Formula; Symmetry; Case; Functional; Remark; Result
Ni4P4Sc3; C2/m; V_P^{0} (6-fold site), 33-site supercell; mBEEF; -; N(E) within ~0.4 eV of EF 0.381 states/eV per atom
Mg25Sn2Te27; Imm2; middle pair; HSE06 hybrid DFT; doubtful; "computed widest band gap in the vicinity of the Fermi level 1.876 eV; computed ε(lowest unoccupied) − ε(highest occupied) 1.876 eV"